Computed values

HSE12s+SOC run on AuRuTi₂(110) surface (space group P4/mmm, no. 123), 6.4 Å slab finished: work function = 4.36 eV
r2SCAN run on AlF₆In₂(010) surface (space group C2/m, no. 12), 7.2 Å slab (remark: doubtful) finished: work function = 5.57 eV
mBEEF run on Al₂MoTi(010) surface (space group Imm2, no. 44), 8.4 Å slab finished: work function = 4.40 eV
HSE06 run on PScSr, thin (100)-oriented layer, ≈10-Å-thick layer with the outermost Sc substituted by Sn, indices in the ordered crystal's lattice basis finished: work function = 3.20 eV